When KPtGa [P4/nmm] is calculated with r²SCAN+rVV10, the magnetic moment per atom is 0.00 μB per atom.

We ran r2SCAN on LiMgZnBeScSe5 [Pc] and found that its theoretical density is 4.42 g/cc and its crystal binding energy relative to isolated atoms is 3.86 eV per atom.

When Rb3TaO4 [Pnma] is calculated with r2SCAN, the bulk modulus B_0 is 28 GPa.

When CuGaSiSe4 [I-4] is calculated with HSE06, the calculated minimum direct band gap is 1.78 eV, the calculated electronic band gap E_g with SOC included is 1.67 eV, the theoretical density is 4.93 g/cc and the E_compound − E_competing phases is 45 meV/atom. As measured, CuGaSiSe4 (tetragonal) has a density of 4.74 g/cm³.

We ran r2SCAN on Mg2WO5 [Cmcm] and found that its bulk modulus B_0 is 133 GPa.

When the WB (001) surface [Pnma] is calculated with r2SCAN, the surface energy per unit area is 2.81 J/m².

We ran r²SCAN+rVV10 on K8FeSb7S16 [C2] and found that its theoretical density is 3.16 g/cc, its E_compound − E_competing phases is 30 meV/atom and its crystal binding energy relative to isolated atoms is 3.39 eV per atom.

We ran r2SCAN on the Ni5CuB6 (011) surface [Amm2] (slab: large) and found that its meta-GGA (r2SCAN) adsorption energy for *H is -0.46 eV, its meta-GGA (r2SCAN) adsorption energy for *Cl is -0.93 eV and its r²SCAN adsorption energy difference ΔE_H* − ΔE_Cl* is 0.47 eV.

When Ti2InPb [P4/mmm] is calculated with r2SCAN, the atomic volume is 20.2 Å³/atom.

We ran r2SCAN on Y2WO6 [P321] and found that its magnetic moment per atom is 0.00 μB per atom.

We ran OFR2 on Fe3TiN4 [R-3m] and found that its atomic volume is 8.5 Å³/atom.

When the (111) surface of MnRh2O4 [Fd-3m] is calculated with RPBE, the oxygen adsorption energy calculated with the RPBE functional is 0.95 eV, the RPBE E_ad(CO) is -2.15 eV and the ΔE(*O) − ΔE(*CO) (GGA-RPBE) is 3.11 eV.